| compound | symmetry | system | theory | remark | result | experiment |
|---|---|---|---|---|---|---|
| CoMoP | Pnma | neutral molybdenum vacancy defect, periodic cell with 24 atoms | DFT (LDA) | - | DOS within ~0.4 eV of EF 0.735 states/eV per atom | - |
| AgCoF4 | P2/m | rhodium at the cobalt position, substituted fraction x = 1/4 | DFT-PBEsol | doubtful | substitution energy 0.91 eV | - |
| MgLiCuSiSTe3 | P1 | - | BEEF-vdW | - | formation energy -0.57 eV/atom | - |
| Co2PdPt | P4/nmm | - | SevenNet-l3i5 (machine-learned potential) | - | incompressibility 155 GPa | - |
| LiLa2RuO6 | P21/c | neutral La-on-Ru antisite, 40-atom cell | r²SCAN+rVV10 | not the ground state | net spin magnetic moment per cell 7 μ_B; max. atomic spin moment ms 1.586 μ_B | - |
| Co4NiSi5 | P4/m | neutral nickel on the cobalt site, periodic cell with 30 atoms | DFT (LDA) | - | DOS within ~0.4 eV of EF 0.571 states/eV per atom; DOS spin polarization near EF -4.84 %; net spin magnetic moment per cell 1.61 μ_B; max. atomic spin moment ms 0.255 μ_B | - |
| MoNb11(0 1 0) surface | Cmmm | 20.8-Å-thick slab | HSE03 | doubtful: it includes the strain energy of another functional's geometry | specific surface energy 2.28 J/m2 | - |
| Ge2IrNi2Si | P4mm | - | MACE-MPA-0 (machine-learned potential) | - | isotropic shear modulus μ (Hill approximation) 37.22 GPa; Hill Young's modulus EH 102.2 GPa; elastic constant C11 164.5 GPa; elastic constant C12 111.6 GPa; elastic constant C13 110.5 GPa; elastic constant C33 227.1 GPa | - |
| FeNi3(0001) surface | P63/mmc | 4.0-Å-thick slab | SevenNet-0 (machine-learned potential) | - | specific surface energy 1.86 J/m2 | - |
| Ba5Bi2O2 | C2/m | tin at the bismuth position, substituted fraction x = 1/8 | HSE12s | - | calculated maximum gap around the Fermi energy 0.661 eV; calculated highest occupied to lowest unoccupied eigenvalue gap 0.661 eV; net spin magnetic moment per cell 1 μ_B; max. atomic spin moment ms 0.363 μ_B | - |
| SeTi2(1 0 0) surface | C2/m | 6.9-Å-thick slab | mBEEF | doubtful: it includes the strain energy of another functional's geometry | specific surface energy 0.94 J/m2 | - |
| MoNb14Rh | P4/mmm | tantalum at the niobium position (site 1 of 5), substituted fraction x = 1/28 | DFT-HSE06 | - | substitution energy -0.06 eV | - |
| Cu2O4Y | I41/a | - | PBEsol+DMFT | - | maximum dynamically screened moment of a d shell in the paramagnetic state 0.327 μ_B; largest unscreened (instantaneous) d-shell local moment 0.864 μ_B; quasiparticle mass enhancement 2.117 | - |
| ordered W0.4Mo0.6S1.8Se0.2 | Cm | - | HSE06+D3(BJ) | doubtful: it includes the strain energy of another functional's geometry | formation energy -1.00 eV/atom | - |
| Al5Ni3Ru2 | Cmmm | - | vdW-DF3-opt2 | - | calculated energy gap 0.00 eV | - |
| GeS2 (germanium(IV) sulfide) | Fdd2 | - | TPSS | doubtful: it includes the strain energy of another functional's geometry | formation energy -0.34 eV/atom | GeS2 (phase not stated): formation enthalpy = -125.4 kJ/mol, or -0.4332 eV/atom (298 K) |
| ordered Cd0.125Zn0.875Se0.25Te0.75 | Pmm2 | neutral zinc vacancy defect (site 5 of 5), 32-atom host supercell, chemical potentials taken from the elemental phases | DFT-r2SCAN | - | ΔEf 2.76 eV | - |
| SrMg2Pt | Cmcm | (001) surface, 16.2 Å film | DFT (LDA) | doubtful: it includes the strain energy of another functional's geometry | specific surface energy 0.82 J/m2 | - |
| Nb5Mo4Ru | P4/mmm | - | PET-MAD-S 1.6 (machine-learned potential) | - | V/N 16.6 Å^3/atom | - |
| AlY2(0 0 1) surface | Pnma | 14.1-Å-thick slab | DFT-r2SCAN | - | calculated energy gap 0.00 eV | - |
| CGe4Sn3(11-20) surface | P3m1 | 6.1-Å-thick slab | DFT-PBEsol | - | WF 4.31 eV | - |
| La5RuTe4(0 0 1) surface | I4/m | 9.6-Å-thick slab | DFT-r2SCAN | - | specific surface energy 0.45 J/m2 | - |
| ordered TiSi0.5Ge1.5 | C222 | gallium at the silicon position, substituted fraction x = 1/6 | r²SCAN+SOC | - | DOS within ~0.4 eV of EF 0.383 states/eV per atom | - |
| SeSn3Te2 | P-3m1 | sulfur at the selenium position, substituted fraction x = 1/4 | DFT-r2SCAN | doubtful: the cells may differ in a second way, such as a distortion that only some of them made, so their differences needn't come from the stated change | a 4.523 Å; c lattice constant 10.75 Å; average distance from the dopant site to its 6 nearest neighbors 3.054 Å; volumetric strain based on volume per atom 2.169 % | - |